{"compound": "Ta7Mo", "space_group": "P4/mmm", "system": "-1% biaxial strain in the (001) plane", "method": "optPBE-vdW", "remark": "doubtful", "E_strain [meV per atom]": 2.928}
{"compound": "ScTi2Cr3", "space_group": "P4/mmm", "system": "+1.2% biaxial strain in the (001) plane", "method": "SevenNet-l3i5 (machine-learned potential)", "E_strain [meV per atom]": 2.352, "avg. in-plane stress (+ = tension) [GPa]": 2.076}
{"compound": "Ba2CdN2", "space_group": "I4/mmm", "system": "+1% uniaxial strain along [110]", "method": "PBEsol", "E_strain [meV per atom]": 0.506, "tension-positive uniaxial stress [GPa]": 0.768}
{"compound": "ScAl3N4", "space_group": "R3m", "system": "-2.25% biaxial strain in the (11-20) plane", "method": "PBEsol", "E_strain [meV per atom]": 13.73, "avg. in-plane stress (+ = tension) [GPa]": -8.433}
{"compound": "Li5PS4Cl2", "space_group": "Amm2", "system": "-4.5% uniaxial strain along [010]", "method": "PET-OMAD-S (machine-learned potential)", "E_strain [meV per atom]": 4.471, "tension-positive uniaxial stress [GPa]": -1.773}
{"compound": "Heusler MnCo2Si", "space_group": "Fm-3m", "system": "+1.6% biaxial strain in the (001) plane", "method": "PET-OMat-S (machine-learned potential)", "E_strain [meV per atom]": 4.298, "avg. in-plane stress (+ = tension) [GPa]": 3.970}
{"compound": "SnGe4Si7", "space_group": "P3m1", "system": "+1.5% biaxial strain in the (0001) plane", "method": "GFN1-xTB (tight binding)", "E_strain [meV per atom]": 4.885, "avg. in-plane stress (+ = tension) [GPa]": 2.193}
{"compound": "Ge3Sn8C", "space_group": "P3m1", "system": "-1.5% biaxial strain in the (0001) plane", "method": "PET-OMat-S (machine-learned potential)", "E_strain [meV per atom]": 3.675, "avg. in-plane stress (+ = tension) [GPa]": -1.324}
{"compound": "YIn5AlN7", "space_group": "R3m", "system": "+2% biaxial strain in the (0001) plane", "method": "PET-OMAD-S (machine-learned potential)", "E_strain [meV per atom]": 11.08, "avg. in-plane stress (+ = tension) [GPa]": 7.005}
{"compound": "HfTi3O8", "space_group": "Cm", "system": "+2% biaxial strain in the (100) plane, other dimensions held", "method": "PET-OMat-S+D3(BJ) (machine-learned potential)", "E_strain [meV per atom]": 12.65, "avg. in-plane stress (+ = tension) [GPa]": 7.705}
{"compound": "Cu2B2S3Se", "space_group": "Pc", "system": "-1.5% uniaxial strain along [100]", "method": "PET-MAD-S 1.6 (machine-learned potential)", "E_strain [meV per atom]": 1.696, "tension-positive uniaxial stress [GPa]": -2.374}
{"compound": "In3BP4", "space_group": "Imm2", "system": "-1.2% biaxial strain in the (001) plane", "method": "PET-MAD-S 1.6 (machine-learned potential)", "E_strain [meV per atom]": 1.419, "avg. in-plane stress (+ = tension) [GPa]": -0.859}
{"compound": "Bi2O2Se", "space_group": "I4/mmm", "system": "+1.5% uniaxial strain along [100], other dimensions held", "method": "PBEsol", "E_strain [meV per atom]": 2.046, "tension-positive uniaxial stress [GPa]": 2.379}
{"compound": "alpha-gallia", "space_group": "R-3c", "system": "+0.75% shear strain between [0001] and [11-20]", "method": "GFN1-xTB (tight binding)", "E_strain [meV per atom]": 0.013, "shear stress τ [GPa]": 0.055}
{"compound": "Mg5Zr3", "space_group": "I4/mmm", "system": "-4.5% biaxial strain in the (001) plane", "method": "MACE-MPA-0 (machine-learned potential)", "E_strain [meV per atom]": 30.93, "avg. in-plane stress (+ = tension) [GPa]": -5.412}
{"compound": "BaCaAg2As2", "space_group": "P-3m1", "system": "+1.5% uniaxial strain along [11-20]", "method": "r2SCAN", "E_strain [meV per atom]": 1.713, "tension-positive uniaxial stress [GPa]": 1.499}